C8H8Br4 [P2_1/c] (ε_biax = +0.75% in the (001) plane) was studied in r2SCAN+D3(BJ), where its hole eff. mass (directional harmonic avg.) equals 1.535 m_0, its E_strained − E_unstrained equals 0.095 meV/atom and its mean biaxial stress (tension positive) equals 0.170 GPa. Fe6CoPd2Ni3 [P4mm] was studied in vdW-DF2, where its electronic DOS in a window of about ±0.4 eV centered on the Fermi energy equals 0.997 states/eV per atom, its spin polarization near E_F equals -36.31 % and its highest spin moment of any atom equals 2.692 μB. KPbGeO3F [P-6m2] was studied in r2SCAN0, where its computed lowest direct bandgap equals 5.459 eV. Within HSE06, Ta2MnPt9 [P4/mmm] (at the lattice parameters of Zr2MnPt9) is found to have an electronic DOS in a window of about ±0.4 eV centered on the Fermi energy of 0.187 states/eV per atom, a spin polarization near E_F of 2.13 % and a highest spin moment of any atom of 4.564 μB. Within PET-OMat-S (machine-learned potential), CoPdZrSi2 [F222] (F222-ordered) is found to have a Voigt–Reuss–Hill shear modulus of 70.44 GPa, a Young's modulus (Voigt–Reuss–Hill average) of 184.9 GPa, an ω_max(Γ) of the simulation cell of 492.0 1/cm, a relative energy E_rel (reference: I-4m2 ordering) of -17.24 meV/atom, a ν_VRH of 0.312 and a polycrystalline P-wave velocity of 6.060 km s⁻¹. Within GFN1-xTB (tight binding), Al3P2As [Immm] is found to have a K_0 of 88 GPa. FeAg3C6N6 [P-31m] was studied in WC, where its net magnetization equals 0.1 Bohr magnetons per atom. Within LAK, Ta3V3N10 [Amm2] (ε_biax = +1% in the (001) plane) (remark: doubtful) is found to have a m_e* of 1.15 m_0. Within revTPSS, HfRuGe [P-6m2] is found to have an electronic DOS in a window of about ±0.2 eV centered on the Fermi energy of 0.660 states/eV per atom and a Fermi-surface average of v_F of 4.604 10⁵ m/s. Mg2As2O7 (magnesium pyroarsenate) [C2/m] (at the lattice parameters of Mg2Ta2O7) was studied in SOGGA, where its median optical transition energy equals 9.051 eV. C5H12S4 [I-4] was studied in SCAN, where its m_e* equals 1.64 m_0. Within rSCAN, MoRu5CoAl5 [I-4m2] is found to have an electronic DOS in a window of about ±0.4 eV centered on the Fermi energy of 0.426 states/eV per atom.